HSE06 run on collinsite (Ca2Mg(PO4)2·2H2O), oxygen vacancy, Wyckoff 2i, at 0.07 0.95 0.28 in direct coordinates (remark: further charges may be stable) finished: transition level above valence band (+2/0) = 2.84 eV, transition level below conduction band (+2/0) = 4.63 eV